Calculated properties

Task: estimate the HISS result for CuPt-ordered GaAlAs2 (R3m).
Answer: calculated HISS band gap 2.07 eV and calculated HISS minimum direct gap minus fundamental gap 0.00 eV

Q: What does r2SCAN give for Co7InN2 (Fm-3m)?
A: The formation energy from the elements is 0.1 eV atom⁻¹.